With HSE06 ΔSCF on r2SCAN geometries, we obtain for a substitutional O impurity at the Se site paired with a Se vacancy defect (OSe–VSe) in 2H-Se2W (2H polytype, at the measured lattice, charge 0, atom: Se with 3 W at 2.52 to 2.56 Å and 1 O at 3.21 Å, 3.2 Å from the defect) (remark: such values missed their lab check, which had only other elements) a core-level Se 3d binding-energy shift (relative to the perfect crystal) of 0.05 eV.
Calculations on a B substitutional paired with a Se substitutional (BSi–SeSi) in diamond cubic Si (charge +1, atom: Se with 1 B at 2.46 Å and 3 Si at 2.50 Å, part of the defect) with HSE06 ΔSCF on r2SCAN geometries (remark: such values missed their lab check, which had only other elements; one k-point can split like atoms by about 0.3 eV; less sure, as charge may have moved towards the hole) yield a core-level Se 3d binding-energy shift (relative to Se on Si's site at charge 0) of 0.93 eV.